{"formula": "Cu₂Ni₆PdSn₃", "sg": "P3̄m1", "xc": "PBEsol", "mean density of states in a window of roughly ±0.4 eV centred on EF [states/eV per atom]": 0.563}
{"formula": "B₄Mn₄Tm", "sg": "P4₂/n", "xc": "PBE", "average volume per atom [A^3/atom]": 10.6}